First-principles data

Ge(100)-(2×1):H with one H per dimer atom, etch step (*Ge)2(*GeH)Ge• + CH2F2(g) → (*Ge)2(*GeH)GeF + CH2F(g) (the dangling bond taking F from CH2F2), A$_{cell}$ = 1.28 nm² by HSE06-D3(BJ)//r²SCAN+rVV10 with a ωB97M-V cluster correction (remark: not checked against measurements) => adsorption energy before reaction (negative if bound) -0.21 eV, reaction energy (from the separated reactants to the separated products) 0.42 eV, reaction energy (from the separated reactants to the adsorbed products, before desorption) 0.19 eV, desorption energy of the gaseous product 0.23 eV
α-cristobalite SiO$_2$(101) with single silanols (one OH per surface Si) at 4.9 per nm², reaction O-SiMe2(OMe)* + O3 → O-SiMe(OMe)(OOOMe)* (oxidant's insertion; following O-H* + SiMe2(OMe)2 → O-SiMe2(OMe)* + MeOH; the grafted Si is bonded to one O of the surface), in-plane supercell area 1.63 nm² by HSE06-D3(BJ)//r²SCAN+rVV10 (remark: not checked against measurements) => adsorption energy before reaction (negative if bound) -0.23 eV, reaction energy (from the separated reactants to the product) -2.99 eV
β-Si3N4(0001) with 6.0 F and 6.0 NH per nm², etch step (*N)2SiF2 + H2O(g) → (*N)SiF2(OH) + *NH (H2O breaking the Si-N back bond; once the site has reacted with 1 HF; the site also has a dative bond to *NH2), 1.50 nm² cell by HSE06-D3(BJ)//r²SCAN+rVV10 with a ωB97M-V cluster correction (remark: not checked against measurements) => adsorption energy before reaction (negative if bound) -0.38 eV
Si(110) with a monolayer of H (one on each outermost Si atom), etch step (*Si)(*SiH)2SiCl + HF(g) → (*Si)(*SiH)SiClF + *SiH2 (HF breaking the Si-Si chain bond), A$_{cell}$ = 1.25 nm² by HSE06-D3(BJ)//r²SCAN+rVV10 with a ωB97M-V cluster correction (remark: not checked against measurements) => adsorption energy before reaction (negative if bound) -0.21 eV, reaction energy (from the separated reactants to the product) 0.14 eV
F-terminated α-Al$_2$O$_3$(0001) (10.2 F/nm²), ligand transfer F* + BCl3 → Cl* + BFCl2, which hands Cl to a top Al atom (originally bonded to 2 O and 2 F; already with 2 Cl in place of as many F), 1.37 nm² slab cell by ωB97M-V//r²SCAN+rVV10 (remark: not checked against measurements; the starting surface has a lower form) => adsorption energy before reaction (negative if bound) -0.53 eV